Computed values

rutile TiO₂ supercell (8 formula units) with 1 Si substituting for Ti, pseudomorphic (001) layer, equibiaxial strain -2%, crystal symmetry C2/m
functional: LDA
remark: not checked against measurements
strain energy relative to the stress-free cell: 29.2 meV per formula unit
mean in-plane stress (positive if tensile): -8.3 GPa

extra O atom on the surface of free-standing pentagonal monolayer PdS₂
functional: r²SCAN+rVV10
most stable charge with Fermi level in mid gap: 0.00 e

gas-phase reaction PFCl2 → PCl2 + F
functional: a collision-limit estimate on CCSD(T)//PBE0-D3(BJ)
remark: not checked against measurements
log10 of an upper bound on the high-pressure rate constant in s⁻¹ (200 °C): -36.0
log10 of an upper bound on the high-pressure rate constant in s⁻¹ (300 °C): -26.8
log10 of an upper bound on the high-pressure rate constant in s⁻¹ (400 °C): -20.3

amorphous In-Zn-O with In:Zn = 2:1, In atom (neighbours O at 2.17, 2.17, 2.21, 2.21, 2.32 and 2.33 Å; H at 2.30 Å; nearest metal Zn at 3.21 Å; 2.3 Å from the defect) at interstitial H (charge 0; as H on metal; nearest metals Zn at 1.7 Å, In at 2.3 Å, Zn at 2.4 Å, Zn at 2.6 Å and In at 3.2 Å)
functional: LAK on r²SCAN geometries
remark: a learned potential made the glass; the structure isn't a minimum in HSE06; this form is never the stable one in HSE06
net s spin on the atom (in its PAW sphere): -0.004 electrons
net p spin on the atom (in its PAW sphere): -0.002 electrons
net d spin on the atom (in its PAW sphere): 0.004 electrons

a-InGaZnO₄ (low density, 4.75 g/cc), O atom (bonded to 2 In and 1 Ga at 1.86 to 2.15 Å), defect-free, melt-quenched sample 4
functional: r²SCAN with semicore states
remark: such values missed their lab check; a learned potential made the glass
quadrupole coupling C_Q of ¹⁷O: 6.06 MHz

gaseous IrOF3⁻, quartet, anion of: trifluorooxoiridium
functional: ωB97X-D3(BJ)
remark: a ground state's spin is unsure
zero-point energy: 0.236 eV
lowest harmonic wavenumber: 129 cm-1
highest harmonic wavenumber: 912 cm-1

gaseous B(SiH3)3, name: tris(silyl)borane
functional: ωB97X-D3(BJ)
B-Si distance (center to ligand): 1.996 Å
smallest Si-B-Si angle: 119 degrees
largest Si-B-Si angle: 122 degrees

amorphous In-Ga-Zn oxide (In:Ga:Zn = 2:3:1), 102 O atoms, defect-free, quenched sample 1
functional: r²SCAN with semicore states
remark: such values missed their lab check; a learned potential made the glass
mean size of the quadrupole coupling C_Q of ¹⁷O (over all): 4.25 MHz
mean size of the quadrupole coupling C_Q of ¹⁷O (over the 66 bonded to 3 metals): 4.95 MHz
mean size of the quadrupole coupling C_Q of ¹⁷O (over the 35 bonded to 4 metals): 2.88 MHz

pristine Mo(110), surface Mo atom (bonded to 10 Mo, and to Cl of the adsorbate; 0.1 Å above the adsorbate-free surface's top heavy atom) beside intact adsorbed HCl, adsorbed at an areal density of 0.89/nm²
functional: PBEsol ΔSCF on r²SCAN+rVV10 geometries
remark: at best metastable, as a reacted form is lower
core-level Mo 3d5/2 binding energy (from the Fermi level, calibrated to one measured line): 227.76 eV
core-level Mo 3d5/2 binding-energy shift (relative to the substrate's own line): -0.14 eV

Si₃H₈ on Br-covered, Si-terminated TiSi₂(111) (C54 phase, Br coverage 8.8 nm⁻²), simulation cell of 1.36 nm² in the surface plane
functional: optB88-vdW//rev-vdW-DF2
remark: the same calculation in rev-vdW-DF2 missed its lab check on clean surfaces; the surface itself rearranges; the layer rearranges into a lower form than its reference; it may split as it lands; an adsorbed state may be short-lived; the search may have missed a lower arrangement of the layer; may include a further rebuilding of the surface; the layer is metastable; it binds differently on the clean surface
change in adsorption energy from the clean surface (positive if weaker): 0.26 eV

bare α-Al2O3(0001), surface Al atom (bonded to 3 O, and to C of the adsorbate; 0.4 Å above the adsorbate-free surface's top heavy atom; one of 2 alike) beside intact adsorbed AlMe2(OiPr), coverage 0.73 per nm²
functional: r²SCAN ΔSCF on r²SCAN+rVV10 geometries
remark: its lab check passed, but had no case like this; its calibration, in a metal, may not carry over; at best metastable, as a reacted form is lower
core-level Al 2p3/2 binding energy (from the vacuum level of the adsorbate-free surface, calibrated to one measured line): 78.87 eV

yttrium aluminum garnet (Y₃Al₅O₁₂), substitutional Ga on the Al site (Ga_{Al}), Wyckoff 24d, CN = 4 (O), d_avg = 1.77 Å
functional: DD-RSH-CAM
remark: this charge state isn't settled
distance from the Ga atom to its nearest neighbour, O (charge -2): 1.87 Å
displacement of the Ga atom from the lattice site (charge -2): 0.93 Å

gas-phase reaction PdCl2(tmeda) → PdCl2 + tmeda, tmeda: tetramethylethylenediamine
functional: ωB97M-V//PBE0-D3(BJ)
remark: not checked against measurements; unsure, as CCSD(T) disagrees; spin-orbit coupling is treated only roughly
bond dissociation enthalpy at 298 K: 317.2 kJ/mol
Gibbs energy of reaction at 298 K and 1 bar: 256 kJ/mol
Gibbs energy of reaction at 500 K and 1 bar: 216 kJ/mol
Gibbs energy of reaction at 700 K and 1 bar: 177 kJ/mol

a free-standing (001) film of 6 cation layers cut from tetragonal (P42/nmc) Hf0.5Zr0.5O2, indexed on a 3.6 × 3.6 × 5.2 Å cell, Hf and Zr in alternate planes, with 2 × (O replaced by NH) on each face per 26 Å² cell
functional: HSE06 on r²SCAN+rVV10 geometries
remark: not checked against measurements; it may have no barrier to the lower form; sensitive to the arrangement of H; only metastable
magnitude of the difference between its faces' vacuum levels: 0.00 eV
change in ionisation energy from the bare film (from the bulk band edge, mean of both faces): -1.84 eV

gaseous LiMe, name: methyllithium
functional: PBE0-D3(BJ)//ωB97X-D3(BJ)
remark: not checked against measurements; more diffuse functions might bind the anion more
adiabatic electron affinity: 0.43 eV
anion vertical detachment energy: 0.42 eV

bare Ru(0001) surface, reaction HfCl4 → HfCl3* + Cl* at a full inhibitor layer of CF3COOH (bound by CF3COOH → C2O2F3* + ½ H2; 6.3 per nm²), lateral cell area: 1.57 nm²
functional: rev-vdW-DF2//r²SCAN+rVV10
remark: not checked against measurements; the inhibitors move aside, over an unknown barrier
transition-state energy (relative to the separated reactants): 2.31 eV
activation barrier (from the adsorbed state): 2.57 eV
shift of the transition-state energy by the inhibitor (inhibited less uninhibited surface, each at its best site): 4.63 eV
reaction energy (from the separated reactants to the adsorbed products): -0.23 eV

the aqueous cleavage of the Si-O bond of Si(OSiH3)2(OH)-OSiH3 (a cluster model of SiO2) by H2O2 (keeping its O-O bond), 3 further explicit waters, etchant at 1 mol/L, associative path
functional: LC-ωPBE-D3(BJ)/SMD//B3LYP-D4
remark: this method missed its lab check; the change with temperature is unreliable
log10 of the Eyring rate per bond in s⁻¹ (80 °C, 1 mol/L of etchant): -2.5

amorphous oxide with a metal composition of In:Ga:Zn = 5:1:6, O atom (bonded to 2 In and 1 Zn; 3.30 Å from the defect) at an O vacancy (charge 0; the missing O was bonded to 1 In, 1 Ga and 2 Zn; nearest metals Ga at 1.7 Å, In at 1.8 Å, Zn at 1.9 Å, Zn at 2.8 Å and Zn at 2.9 Å)
functional: r²SCAN
remark: not checked against measurements; a learned potential made the glass; with the core hole its sign may differ
initial-state O 1s binding-energy shift (relative to its element's mean in the defect-free film): -0.18 eV
initial-state O 1s binding-energy shift (relative to the same atom without the defect): -0.02 eV

the reaction CH3CH2CH2CH3* → CH3CH2CH2CH2* + H* on N/Ti-terminated TiN(100)
functional: harmonic transition-state theory on RPBE//rev-vdW-DF2
remark: the reactant is unbound in this method, so this means little
log10 of the forward rate constant in s⁻¹ (200 °C): -5.4
log10 of the forward rate constant in s⁻¹ (300 °C): -2.5
log10 of the forward rate constant in s⁻¹ (400 °C): -0.4

Si₂N₂O (amorphous surface, NH₂: 1.7 nm⁻², OH: 3.4 nm⁻², NH: 3.4 nm⁻²), band of the antisymmetric Si-N stretch of NH bonded to two Si (mixed with the Si-O stretch of OH bonded to Si; 2 modes per cell), lateral cell size 1.2 nm²
functional: GGA-PBEsol
remark: not checked against measurements; one small patch, and a learned potential made the glass; rough, from few k-points
infrared intensity (per cell, summed over both in-plane directions): 120 km/mol

amorphous oxide with a metal composition of In:Ga:Zn = 1:3:2, nearest metal to an H on metal at interstitial H (charge -1)
functional: HSE06 ΔSCF on r²SCAN geometries
remark: not checked against measurements; a learned potential made the glass; some sites aren't minima in HSE06; some sites include a lasting rearrangement of the glass; most sites probably have a lower form
scatter (1σ) of the core-level Zn 2p binding-energy shift (over 10 sites where that is Zn): 0.26 eV

TaN (P6̄m2), Ru interstitial migration
functional: r²SCAN
Bader charge of Ru (at the transition state): -0.68 e
magnetic moment of Ru (at the transition state): 0.0 μB
relaxation volume (at the transition state): 23.5 Å³
shortest Ru-N distance (at the transition state): 2.04 Å
shortest Ru-Ta distance (at the transition state): 2.31 Å

initially bare Si(100), with buckled dimers (p(2×2)), after adsorbing 1.7 F per nm², 1.18 nm² cell
functional: rev-vdW-DF2//r²SCAN+rVV10
remark: r2SCAN+rVV10 missed its lab check on level shifts
shift of the vacuum level from the unmodified surface (against the potential deep in the slab): 0.31 eV

initially bare wurtzite ZnO(10-10), after adsorbing 4.5 HF per nm², removal of one surface atom as H2O(g), 1.34 nm² cell
functional: HSE06//r²SCAN+rVV10
remark: not checked against measurements; a rebuilt layer, which a real surface needn't reach; an upper bound
removal energy (at the easiest site found, with any ligands taken from the surface): 1.40 eV